Simulation summary

Al4P6S18 (space group No. 5)
functional: HSE06+D3
density: 2.65 g/cm3
E_compound − E_competing phases: -34 meV per atom

GaNdBaO4 (space group No. 19)
functional: HSE06
remark: 4f moments left out
net spin moment: 0.00 μ_B/atom